DFT results

Q: What does rev-vdW-DF2 give for a 4-atom Ti cluster on Si(111), with one CH3 on each top Si atom (unreacted with the surface) (remark: the same calculation in r2SCAN+rVV10 missed its lab check; a much lower form may have been missed; rests on an intact structure that is metastable against reacting with the surface; the flat form may be barely stable, or a saddle)?
A: The energy of the heaped or upright form less the flat-lying form is -2.56 eV.

Q: What does rev-vdW-DF2 give for a cluster of 5 Sb atoms on graphene (unreacted with the surface) (remark: the same calculation in r2SCAN+rVV10 missed its lab check)?
A: The energy of the heaped or upright form less the flat-lying form is -0.75 eV.

Task: estimate the r2SCAN+rVV10 result for a 5-atom indium nucleus on the surface of monolayer MoS2 (unreacted with the surface) (remark: this method missed its lab check; a larger cell may hold a lower, longer shape; the program warned about an electronic state).
Answer: energy of the heaped or upright form less the flat-lying form 0.20 eV

Q: What does r2SCAN+rVV10 give for a 2-atom Co cluster on α-cristobalite SiO2(101) with 4.9 F per nm² (unreacted with the surface) (remark: this method missed its lab check; the flat form isn't level)?
A: The energy of the heaped or upright form less the flat-lying form is 0.31 eV.

Q: What does GGA-PBEsol give for a 6-atom Ag cluster on bare β-Mo2N(001) (unreacted with the surface) (remark: the same calculation in r2SCAN+rVV10 missed its lab check)?
A: The energy of the heaped or upright form less the flat-lying form is 0.89 eV.

Task: estimate the GGA-PBEsol result for a supported Zn_4 cluster on bare AlN(10-10) (unreacted with the surface) (remark: the same calculation in r2SCAN+rVV10 missed its lab check).
Answer: energy of the heaped or upright form less the flat-lying form 0.32 eV

Task: estimate the r2SCAN+rVV10 result for Ag_6 on clean W-terminated WC(0001) (unreacted with the surface) (remark: this method missed its lab check; a larger cell may hold a lower, longer shape).
Answer: energy of the heaped or upright form less the flat-lying form 0.54 eV

Task: estimate the GGA-PBEsol result for a supported Ag_5 cluster on bare ZrN(100) (unreacted with the surface) (remark: the same calculation in r2SCAN+rVV10 missed its lab check; a larger cell may hold a lower, longer shape).
Answer: energy of the heaped or upright form less the flat-lying form 0.22 eV

Task: estimate the r2SCAN+rVV10 result for a 3-atom Ir cluster on bare RuO2(110) (unreacted with the surface) (remark: this method missed its lab check; the slab's magnetism may be an artefact).
Answer: energy of the heaped or upright form less the flat-lying form 0.58 eV

Task: estimate the GGA-PBEsol result for a 5-atom copper nucleus on the surface of monolayer WS2 (unreacted with the surface) (remark: the same calculation in r2SCAN+rVV10 missed its lab check; the flat form isn't level).
Answer: energy of the heaped or upright form less the flat-lying form -0.04 eV

Task: estimate the RPBE result for Rh ad-cluster of 6 atoms on Ru(0001) (unreacted with the surface) (remark: the same calculation in r2SCAN+rVV10 missed its lab check).
Answer: energy of the heaped or upright form less the flat-lying form 1.38 eV

Task: estimate the r2SCAN+rVV10 result for Mg_5 on clean α-Al2O3(0001) (unreacted with the surface) (remark: this method missed its lab check).
Answer: energy of the heaped or upright form less the flat-lying form 0.44 eV

Task: estimate the rev-vdW-DF2 result for a 4-atom Ir cluster on monolayer h-BN (unreacted with the surface) (remark: the same calculation in r2SCAN+rVV10 missed its lab check; the flat form may be barely stable, or a saddle; the flat form isn't level).
Answer: energy of the heaped or upright form less the flat-lying form -1.09 eV

Q: What does r2SCAN+rVV10 give for cluster of 6 Ir atoms on Ir(111) (unreacted with the surface) (remark: this method missed its lab check; the program warned about an electronic state)?
A: The energy of the heaped or upright form less the flat-lying form is 1.01 eV.

Q: What does r2SCAN+rVV10 give for Al_4 on TiN(111) whose next N layer is fully replaced by NH (unreacted with the surface) (remark: this method missed its lab check; an idealized termination)?
A: The energy of the heaped or upright form less the flat-lying form is -0.80 eV.

Task: estimate the GGA-PBEsol result for a 6-atom Ir cluster on monolayer MoTe2 (unreacted with the surface) (remark: the same calculation in r2SCAN+rVV10 missed its lab check; rests on an intact structure that is metastable against reacting with the surface; the flat form isn't level).
Answer: energy of the heaped or upright form less the flat-lying form -1.17 eV